First-principles data

Calculations on C₁₅H₁₄Cl₂CuN₆O₂ [#2] with r2SCAN+rVV10 yield a magnetization M of 0.03 μ_B/atom.
Calculations on C₁₀H₈CoN₈O₂ [#2] with r2SCAN+rVV10 yield a magnetization M of 0.00 μ_B/atom.
With r²SCAN, we obtain for PaNiBN [#129] a magnetization M of 0.00 μ_B/atom.
With r²SCAN, we obtain for Pd₂RhO₆ [#136] a magnetization M of 0.18 μ_B/atom.
Calculations on BaNiIr2 [R-3m] with r²SCAN yield a magnetization M of 0.00 μ_B/atom.
Calculations on RbMgVCl6 [C2] with r2SCAN+U+rVV10 yield a magnetization M of 0.22 μ_B/atom.
Calculations on LiRu₂O₄ [#62] with r²SCAN yield a magnetization M of 0.00 μ_B/atom.
Calculations on Ag3Ni3TeO8 [C2/m] with r2SCAN+U yield a magnetization M of 0.09 μ_B/atom.